Simulation summary

HSE06 + SOC gives conduction electrons in orthorhombic La3BiO7 (Cmcm) a (PF/τ)_max (300 K) of 3.4 ×10¹⁰ W/(m K² s), a (PF/τ)_max (600 K) of 8.9 ×10¹⁰ W/(m K² s) and a (PF/τ)_max (900 K) of 15 ×10¹⁰ W/(m K² s).

HSE06 + SOC predicts that conduction electrons in stillwellite-type lead borophosphate has a S (900 K, doping 1e+18 cm⁻³) of -753 μV/K, a S (900 K, doping 1e+19 cm⁻³) of -555 μV/K, a S (900 K, doping 1e+20 cm⁻³) of -357 μV/K and a S (900 K, doping 1e+21 cm⁻³) of -164 μV/K.

r2SCAN+U gives triclinic SrMgNi(PO4)2 (P-1) a Sr phonon band center of 130 cm⁻¹, a Mg phonon band center of 308 cm⁻¹, a Ni phonon band center of 224 cm⁻¹, a P phonon band center of 643 cm⁻¹ and an O phonon band center of 514 cm⁻¹.

r2SCAN predicts that orthorhombic CaZrO3 (Pnma) has a one-dimensional root-mean-square displacement of oxygen at 0 K of 5.8 pm, a one-dimensional root-mean-square displacement of oxygen at room temperature of 8.5 pm, a one-dimensional root-mean-square displacement of calcium at 0 K of 4.9 pm, a one-dimensional root-mean-square displacement of calcium at room temperature of 8.6 pm, a one-dimensional root-mean-square displacement of zirconium at 0 K of 3.2 pm and a one-dimensional root-mean-square displacement of zirconium at room temperature of 5.8 pm.